r²SCAN+rVV10 gives RbRaZn2Sb4 (space group P4mm, No. 99) a net magnetic moment of 0.00 μB/atom.
DFT-r2SCAN predicts that YPdCdGe2 (space group I-4m2, No. 119) has a net magnetic moment of 0.00 μB/atom.
DFT-r2SCAN predicts that Ti3VO8 (space group C222) has a net magnetic moment of 0.00 μB/atom.
DFT-r2SCAN predicts that Ir2MnGe (space group I4/mmm, No. 139) has a net magnetic moment of 0.00 μB/atom.
DFT-PBE predicts that Pb3V2O8 (space group R-3m) has a net magnetic moment of 0.00 μB/atom.
r²SCAN+rVV10 gives Tc3Ge3As4 (space group R-3m, No. 166) a net magnetic moment of 0.00 μB/atom.
DFT-PBEsol predicts that ZrNiAl-type YPdAl has a net magnetic moment of 0.00 μB/atom.
r²SCAN+U gives Rb2Mn2HF5 (space group Cm, No. 8) a net magnetic moment of 0.00 μB/atom.